- O8 Sc1 V2 Y1 (space group I-4): HSE06 hybrid DFT theoretical bandgap energy 4.05 eV
- Al5 As2 P1 Sb2 (space group Imm2): DFT-LDA theoretical bandgap energy 0.96 eV
- 2H-molybdenum(IV) telluride (space group P6<sub>3</sub>/mmc), uniaxial ε_[1-100] = -1.5%, ε<sub>⊥</sub> = 0: HSE06 hybrid DFT theoretical bandgap energy 1.19 eV [experiment: unstrained MoTe2 (P63/mmc): band gap = 1.0 eV (single crystal, resistivity versus temperature)]
- Ca1 La1 Ni2 Si4 (space group Amm2): DFT (PBEsol) theoretical bandgap energy 0.00 eV